| Formula | Space group | Case | Method | Remark | Result |
|---|---|---|---|---|---|
| Bi1 F6 Rh1 | R-3 | Hf-for-Bi substitution, 1 out of 4 | DFT (LDA) | - | net spin magnetization integrated over the cell 1 μB; largest on-site spin moment 0.258 μB |
| H5 K3 Pt1 | P4/mbm | In-for-Pt substitution, 1 out of 4 | DFT-r2SCAN | - | net spin magnetization integrated over the cell 0.999 μB; largest on-site spin moment 0.018 μB |
| Cs3 H5 Mg1 | I4/mcm | Bi-for-Mg substitution, 1 out of 4 | DFT (LDA) | - | net spin magnetization integrated over the cell 1 μB; largest on-site spin moment 0.321 μB |
| Cs2HfF4Cl2 | C2/m | S substituting for Cl, 1 in 8 | DFT-r2SCAN | - | net spin magnetization integrated over the cell 1 μB; largest on-site spin moment 0.714 μB |
| Co1 Rb2 Se2 | Ibam | neutral interstitial Co, periodic cell with 30 atoms | r2SCAN+rVV10 | not the ground state | net spin magnetization integrated over the cell 19 μB; largest on-site spin moment 2.443 μB |
| Ca1 Na1 O4 V1 | Cmcm | W-for-vanadium substitution, 1 out of 4 | DFT-PBEsol | - | net spin magnetization integrated over the cell 0.999 μB; largest on-site spin moment 0.216 μB |
| Cl2 Ti1 | - | vanadium-for-Ti substitution in a sheet, 1 out of 12 | DFT-r2SCAN | - | net spin magnetization integrated over the cell 1 μB; largest on-site spin moment 2.120 μB |
| L12 Fe3Pt | Pm-3m | Ru substituting for Pt, 1 in 8 | DFT-PBEsol | doubtful | net spin magnetization integrated over the cell 60.22 μB |
| Ag2 Ni1 O2 Se2 Sr2 | I4/mmm | neutral vacancy on the Ag sublattice, periodic cell with 36 atoms | DFT-PBEsol | doubtful | net spin magnetization integrated over the cell 2.055 μB; largest on-site spin moment 0.434 μB |
| NbAu2 | P6/mmm | Fe substituting for Au, 1 in 18 | r2SCAN+rVV10 | doubtful | net spin magnetization integrated over the cell 1.802 μB |
| Cl10 K4 O1 Ru2 | I4/mmm | Ca-for-K substitution (12-fold site), 12.5% Ca substitution | DFT-PBEsol | - | net spin magnetization integrated over the cell 1 μB; largest on-site spin moment 0.154 μB |
| chalcopyrite CuAlTe2 | - | Ni-for-Cu substitution, 1 out of 8 | vdW-DF2 | - | net spin magnetization integrated over the cell 1.003 μB; largest on-site spin moment 0.586 μB |
| orthorhombic AgCNS | - | Te-for-Ag substitution, 1 out of 8 | AM05 | - | net spin magnetization integrated over the cell 0.967 μB; largest on-site spin moment 0.223 μB |
| 2H-CuAlO2 | P63/mmc | Rh substituting for Cu, 25% Rh | WC | doubtful | net spin magnetization integrated over the cell 0.205 μB; largest on-site spin moment 0.177 μB |
| Al1 Bi1 Cd2 O6 | R3 | Ag-for-Cd substitution (site 2 of 2), 1 out of 8 | DFT-r2SCAN | - | net spin magnetization integrated over the cell 1 μB; largest on-site spin moment 0.413 μB |
| Al2 Ga3 N8 Sc3 | Cmm2 | neutral vacancy on the Ga sublattice (site 2 of 2), periodic cell with 32 atoms | DFT (LDA) | doubtful: the moment doesn't fit the electron count, so bands are partly filled on this k-mesh | net spin magnetization integrated over the cell 1.422 μB; largest on-site spin moment 0.487 μB |